First-principles data

Al(CH3)3Cl(ads) on RuAl(100) with Al termination
functional: RPBE//rev-vdW-DF2
remark: the same calculation in rev-vdW-DF2 missed its lab check; an adsorbate has partly split
reaction energy to form it from solid aluminum and gaseous CH4, HCl and H2: 0.16 eV

RhCp(CO) adsorbed on Al/Rh-terminated RhAl(110)
functional: optB88-vdW//rev-vdW-DF2
remark: the same calculation in rev-vdW-DF2 missed its lab check
reaction energy to form it from solid rhodium and gaseous CH4, H2O and H2: 5.87 eV

c-C(CHCH3)CHCHCHCHCH/Mo(321)
functional: rev-vdW-DF2
remark: this method missed its lab check
energy of formation from CH4(g) and H2(g): 4.71 eV

interstitial H near the interfaces of HfO2 on an interfacial SiO2 layer on Si(110), 2.7 Å into the amorphous SiO2 from interface 4, the lower (110) face of Si against SiO2, bonded to 1 O at charge +1, bonded to 1 H at charge -1, Fermi level at the VBM of Si, against H2 molecules
functional: HISS
remark: one site in one model; its depth differs with its charge; not checked against measurements
E_f (q = +1): 0.12 eV

CF2C(O)CHC(CF3)O adspecies on the Al termination of CuAl2(001) (theta phase)
functional: RPBE//rev-vdW-DF2
remark: the same calculation in rev-vdW-DF2 missed its lab check
E_f (vs. H2O(g), CH4(g), HF(g), H2(g)): 9.18 eV

atomic Ni adsorbed on Al/Ni-terminated NiAl(110) precovered with 6.4 O per nm², 0.94 nm² cell
functional: RPBE//rev-vdW-DF2
remark: the same calculation in rev-vdW-DF2 missed its lab check on clean surfaces; the search may have missed a lower arrangement of the layer
ΔE_form vs. Ni(s): 0.92 eV
coverage-induced change in adsorption energy from the clean surface (positive if weaker): 0.06 eV

absorbed moisture (a single H2O, molecular or as two -OH groups) in InGaZnO4 quenched to the amorphous state at 270 K/ps, at a site beside a void where it rests at charge 0 as two hydroxyls, with O bonded to Zn at 2.00 Å, Zn at 2.06 Å, Ga at 2.11 Å, and O bonded to Zn at 2.06 Å, In at 2.11 Å, Fermi level at the conduction band minimum, against water vapour
functional: r2SCAN
remark: a learned potential made the glass; not checked against measurements, and a related check on crystals missed; without dispersion; one site in one model
E_f (q = 0): -1.41 eV

SiH3SiH2SiH2 on the mixed nickel/silicon-terminated NiSi (111) surface
functional: optB88-vdW//rev-vdW-DF2
remark: the same calculation in rev-vdW-DF2 missed its lab check
energy of formation from SiH4(g) and H2(g): -1.00 eV

PF2 on the (211) surface of rhodium
functional: RPBE//rev-vdW-DF2
remark: the same calculation in rev-vdW-DF2 missed its lab check
formation energy referenced to gas-phase HF, PH3 and H2: -2.23 eV

TaNCl2* on the N-terminated ε-TaN(10-11) surface
functional: RPBE//rev-vdW-DF2
remark: the same calculation in rev-vdW-DF2 missed its lab check; some starts fell apart, so it may be short-lived
reaction energy to form it from solid tantalum and gaseous HCl, NH3 and H2: -4.34 eV

adsorbed cyclo[C(C(CH)(CH3))CHCHC(CH3)CHCH] on the Ru(10-11) surface
functional: r2SCAN+rVV10//rev-vdW-DF2
remark: the same calculation in rev-vdW-DF2 missed its lab check
energy of formation from CH4(g) and H2(g): 7.15 eV

CHCO on the (111) surface of copper
functional: optB88-vdW//rev-vdW-DF2
remark: the same calculation in rev-vdW-DF2 missed its lab check
formation energy referenced to gas-phase CH4, H2O and H2: 3.49 eV

Ti(HCl)CpN adsorbed on N/Ti-terminated TiN(100)
functional: rev-vdW-DF2
remark: this method missed its lab check; some starts fell apart, so it may be short-lived
formation energy w.r.t. Ti(s) + CH4(g) + HCl(g) + NH3(g) + H2(g): 7.47 eV

adsorbed C2 on β-phase Mo2N(001) with a mixed Mo–N termination
functional: rev-vdW-DF2
remark: this method missed its lab check
energy of formation from CH4(g) and H2(g): 2.65 eV

O2_i molecule in a-In-Ga-Zn-O at an In:Ga:Zn atomic ratio of 2:1:2, at a site beside a void where it rests at charge 0 as a triplet O2 molecule, with O bonded to Zn at 2.35 Å, and O bonded to In at 2.56 Å, Fermi level at the conduction band minimum, against O2 gas
functional: HSE06
remark: a learned potential made the glass; not checked against measurements, and a related check on crystals missed; without dispersion; one site in one model
E_f (q = 0): 1.42 eV
E_f (q = -1): 0.83 eV
E_f (q = -2): 0.40 eV

CHCHC on the Si-terminated C49-TiSi2(021) surface (a < c < b)
functional: r2SCAN+rVV10//rev-vdW-DF2
remark: the same calculation in rev-vdW-DF2 missed its lab check
energy of formation from CH4(g) and H2(g): 3.45 eV

Ir(C2H4) adsorbed on Ir(211)
functional: rev-vdW-DF2
remark: this method missed its lab check
ΔEf (vs. Ir(s), CH4(g), H2(g)): 0.81 eV

Sc(cyclo[CCHCHCHCH])Cp adsorbed on Sc/Si-terminated ScSi(010) (axes c < a < b)
functional: optB88-vdW//rev-vdW-DF2
remark: the same calculation in rev-vdW-DF2 missed its lab check; the program warned about an electronic state
ΔEf (vs. Sc(s), CH4(g), H2(g)): 7.58 eV

interstitial H near the interface of amorphous SiO2 on amorphous InGaZnO4 (model 2), 1.5 Å into the amorphous SiO2 from interface 1, bonded to 1 O at charge +1, bonded to 1 O at charge -1, Fermi level at the VBM of amorphous InGaZnO4, against H2 molecules
functional: HISS
remark: one site in one model; the H stays a proton, with its electrons on the stack's own atoms; not checked against measurements
E_f (q = 0): 1.07 eV

CH3CCHC(CH3)O on the mixed aluminum/iridium-terminated IrAl (110) surface
functional: RPBE//rev-vdW-DF2
remark: the same calculation in rev-vdW-DF2 missed its lab check
formation energy referenced to gas-phase CH4, H2O and H2: 5.95 eV

SiBrCl2* on tetragonal MoSi2(110) (Mo/Si termination)
functional: optB88-vdW//rev-vdW-DF2
remark: the same calculation in rev-vdW-DF2 missed its lab check
E_f (vs. HCl(g), SiH4(g), HBr(g), H2(g)): -4.27 eV

interstitial Cl in amorphous In-Ga-Zn oxide (In:Ga:Zn = 3:1:1), mean over sites, Fermi level at the conduction band minimum, against ½Cl2
functional: DD-PBE0
remark: a learned potential made the glass; not checked against measurements
E_f (q = -1): -0.82 eV

CH3N(CH3)CH2CHN(CH2)CH3 adsorbed on Al/Co-terminated CoAl(110)
functional: optB88-vdW//rev-vdW-DF2
remark: the same calculation in rev-vdW-DF2 missed its lab check
formation energy referenced to gas-phase CH4, NH3 and H2: 4.70 eV

interstitial O atom in the vicinity of the a-Al2O3/a-InGaZnO4 interface, 2.3 Å from interface 1 in a-InGaZnO4, bonded to 2 O for q = +2 and to 2 Ga + 1 Zn for q = -2, EF at the VBM of a-InGaZnO4, relative to O2 molecules
functional: HISS
remark: one site in one model; the defect moves or rebonds away from this site; not checked against measurements
E_f (q = 0): 0.56 eV